First-principles data

crystal; symmetry; case; theory; result
PdCs2TeO6; P-3m1; -; HSE06; formation energy -1.13 eV/atom
TiWHf2C4; R3m; (11-20) surface plane, 7.9 Å thick film; r2SCAN; density of states within about 0.2 eV of the Fermi level 0.284 states/eV per atom